PBEsol run on CsAgPo (P4/nmm), +2% (001) biaxial strain (remark: without LO-TO splitting) finished: highest optical phonon frequency at Γ = 89 cm^-1
PBEsol run on BeZn₄S₅ (I4̄m2), -1.2% (001) biaxial strain (remark: without LO-TO splitting) finished: highest optical phonon frequency at Γ = 572 cm^-1
r²SCAN+D3(BJ) run on ZrTi₂SnS₈ (P2/m), +0.75% (001) biaxial strain finished: lowest zone-center optical phonon frequency (negative if imaginary) = -82.08 cm^-1
r2SCAN run on Cu₂CdSiSeTe₃ (Cm), -3% strain along [100], no Poisson relaxation finished: strain energy per atom = 7.390 meV per atom, longitudinal stress in uniaxial tension (+) or compression (−) = -3.026 GPa
HSE06 run on Li₂AgAl₃Te₆ (P31m) finished: mean atomic volume = 26.6 Å^3/atom
HSE06 run on CaPd2Zn2 (Fmmm) finished: electronic density of states near the Fermi level (within about 0.4 eV) = 0.282 states/eV per atom
LDA run on Ag₂HgGeTe₄ (I4̄) finished: mean atomic volume = 30.4 Å^3/atom
optB86b-vdW run on LaTaN2O (Ima2) finished: electron effective mass = 0.39 m_0
r2SCAN run on Ta₅Cr (C2/m), uniaxially strained by +2% along [001] finished: electronic density of states near the Fermi level (within about 0.2 eV) = 1.141 states/eV per atom, strain energy per atom = 3.567 meV per atom, longitudinal stress in uniaxial tension (+) or compression (−) = 3.252 GPa
PBEsol run on LuCdPO (R-3m) finished: elastic modulus C13 = 66.13 GPa, elastic modulus C33 = 160.3 GPa, elastic modulus C44 = 60.38 GPa, ν_VRH = 0.285, polycrystalline longitudinal sound velocity = 4.530 km/s, polycrystalline shear wave velocity = 2.484 km/s
HSE06 run on Pd₇In (I4/mmm), uniaxially strained by +2% along [100] finished: theoretical E_gap = 0.00 eV
SevenNet-l3i5+D3(BJ) (machine-learned potential) run on ordered In₀.₈Ga₀.₂As₀.₆Sb₀.₄ (Cm) finished: elastic Debye temperature θ_D = 192.6 K
Stillinger-Weber (force field) run on Zn₄Hg₃S₆Se (R3m), at 1 gigapascals (remark: without LO-TO splitting) finished: highest optical phonon frequency at Γ = 458 cm^-1
HSE06 run on K₆O₂Se (P3̄1m) finished: cell length a = 6.973 Å, lattice constant c = 6.906 Å, crystal density = 1.974 g/cm³, average distance from each atom to its closest neighbor = 2.685 Å
optB88-vdW run on Cs2InGaSe4 (C2) finished: E_f = -0.98 eV/atom
MACE-MPA-0 (machine-learned potential) run on TaNi₅ (Cmmm) finished: mean atomic volume = 11.9 Å^3/atom